Simulation summary

Ba2H3I in P-3m1 / r2SCAN+rVV10 / pressure coefficient of the mean refractive index 20.15 10⁻³ per GPa / maximum stress-optic constant C 17.14 per TPa / maximum acousto-optic figure of merit M2 for longitudinal waves 19.01 10⁻¹⁵ s³/kg / largest Brillouin scattering figure of merit n⁷p²/ρv 370 10⁻⁹ m² s/kg
CsBrF6 in R-3 / r2SCAN+rVV10 / pressure coefficient of the mean refractive index 28.92 10⁻³ per GPa / maximum acousto-optic figure of merit M2 for longitudinal waves 23.8 10⁻¹⁵ s³/kg / largest Brillouin scattering figure of merit n⁷p²/ρv 232.5 10⁻⁹ m² s/kg
calcium zinc arsenate hydroxide (CaZn(AsO4)(OH)) in P2_12_12_1 / r2SCAN+rVV10 / pressure coefficient of the mean refractive index 2.65 10⁻³ per GPa / maximum stress-optic constant C 3.8 per TPa / maximum acousto-optic figure of merit M2 for longitudinal waves 0.88 10⁻¹⁵ s³/kg / largest Brillouin scattering figure of merit n⁷p²/ρv 58.0 10⁻⁹ m² s/kg
K2Pb2O3 in I213 / r2SCAN+rVV10 / pressure coefficient of the mean refractive index 37.23 10⁻³ per GPa / maximum stress-optic constant C 48 per TPa / maximum acousto-optic figure of merit M2 for longitudinal waves 105.1 10⁻¹⁵ s³/kg / largest Brillouin scattering figure of merit n⁷p²/ρv 1183.3 10⁻⁹ m² s/kg